Simulation summary

cubic Ba$_2$GaNbO$_6$ (Fm$\bar{3}$m, No. 225), $\mathrm{W_{Nb}}$ center
functional: r2SCAN with HSE06 band edges
zero-phonon line for hole capture in charge state 0: 3.98 eV
lattice relaxation energy for hole capture by the 0 charge state: 1.00 eV
average vibrational quantum for hole capture by a center of charge 0: 78 meV
emission peak energy for radiative hole capture in charge state 0: 2.98 eV
PL band width W(300 K) for hole capture by the 0 state: 0.69 eV

monoclinic Rb$_2$NpSnTe$_4$ (P2/m, No. 10)
functional: r2SCAN+rVV10 shifted to the HSE06 gap
direct absorption onset at α = 10 μm⁻¹: 2.29 eV

orthorhombic Ir$_2$HfSi (Cmcm, No. 63)
functional: DFT-r2SCAN
V$_{zz}$(Ir): 16.1 ×10²¹ V/m²
EFG asymmetry parameter η at the Ir site: 0.81
magnitude of C$_Q$(Ir): 317 MHz
maximum iridium nuclear quadrupole resonance (NQR) frequency: 175 MHz
V$_{zz}$(Hf): -5.26 ×10²¹ V/m²
EFG asymmetry parameter η at the Hf site: 0.32

trigonal TlMnCrI$_6$ (P312, No. 149)
functional: r2SCAN + SOC
m$_{orb}$(Mn) for M ∥ c: 0.031 μ_B
m$_{orb}$(I) for M ∥ c: 0.012 μ_B
μ$_{orb}$ of Mn (spins ∥ [1 $\bar{1}$ 0]): 0.027 μ_B
μ$_{orb}$ of I (spins ∥ [1 $\bar{1}$ 0]): 0.012 μ_B

tetragonal Mg$_4$TaPt$_5$ (P4/mmm, No. 123)
functional: DFT-r2SCAN
V$_{zz}$(Ta): 3.71 ×10²¹ V/m²
magnitude of C$_Q$(Ta): 284 MHz
maximum tantalum nuclear quadrupole resonance (NQR) frequency: 60.9 MHz

HfO2 (Pca21), F on O's site, site 4a at 0.13 0.43 0.36, in the growth that favours it most
functional: r2SCAN with HSE06 band edges
energy of formation for net charge 0 with the electron chemical potential at the VBM: 1.14 eV

VFeRh2 (P4/mmm)
functional: r2SCAN + SOC
m$_{orb}$(Fe) for M ∥ c: 0.053 μ_B
m$_{orb}$(Rh) for M ∥ c: 0.027 μ_B
Fe orbital moment for magnetization along the a axis: 0.055 μ_B
Rh orbital moment for magnetization along the a axis: 0.034 μ_B

tetragonal Ba$_2$Pt$_4$InGe$_3$ (P$\bar{4}$m2, No. 115)
functional: DFT-r2SCAN
magnitude of C$_Q$(In): 10.1 MHz
maximum indium nuclear quadrupole resonance (NQR) frequency: 1.69 MHz

hexagonal Ge2Sb2Te5 (P-3m1)
functional: r2SCAN + SOC
remark: The undoped crystal's own electrons and holes change the coefficient by 10 μV/K or more up to 10¹⁹ per cm³ at 300 K, up to 10²⁰ at 600 K and up to 10²⁰ at 900 K, and the second set's often at heavier doping and lower temperature too. Those values, of which some even have their sign reversed, hang on the gap, and on giving electrons and holes the same relaxation time. r2SCAN usually makes a gap too narrow
Seebeck coefficient at zero doping and T = 600 K: 14 μV/K
Seebeck coefficient at zero doping and T = 900 K: -9 μV/K

LaV3O9 (C2221)
functional: DFT-r2SCAN
root mean square displacement (RMSD) of La along the crystallographic a axis at 298 K: 0.084 Å
u$_{rms}$(La) along b at 298 K: 0.094 Å
La c-axis RMS displacement at 298 K: 0.101 Å
root mean square displacement (RMSD) of V along the crystallographic a axis at 298 K: 0.100 Å
u$_{rms}$(V) along b at 298 K: 0.118 Å
V c-axis RMS displacement at 298 K: 0.119 Å

Pb (001) in contact with C-terminated W$_2$C (110)
functional: r2SCAN+rVV10
work of adhesion (limited to the metal's work of cohesion): 1.03 J/m²

monoclinic Ag$_3$GeF$_7$ (Cm, No. 8)
functional: GW (G0W0 from r2SCAN)
theoretical direct band gap: 4.16 eV
theoretical band-gap energy (incl. SOC): 3.79 eV
theoretical minimum direct band gap with spin-orbit coupling: 4.08 eV

orthorhombic Ca$_2$Ru$_2$O$_7$ (Ima2, No. 46)
functional: DFT-r2SCAN
antiferromagnetic-to-paramagnetic transition temperature: 209 K
fastest spin-wave speed: 20 km/s
lowest magnon velocity: 8.6 km/s

monoclinic Sr$_2$NiNbO$_6$ (C2/m, No. 12)
functional: DFT-HSE06
theoretical bandgap: 0.20 eV

monoclinic RbTlOsCl$_6$ (C2, No. 5)
functional: r2SCAN+rVV10
magnetization M: 0.00 Bohr magnetons per atom

tetragonal Hf$_3$Ir$_5$B$_2$ (P4/mbm, No. 127)
functional: HSE06 + SOC
undoped thermopower S at 300 K with relaxation time inversely proportional to the DOS: 0 μV/K
undoped thermopower S at 600 K with relaxation time inversely proportional to the DOS: 0 μV/K
undoped thermopower S at 900 K with relaxation time inversely proportional to the DOS: -1 μV/K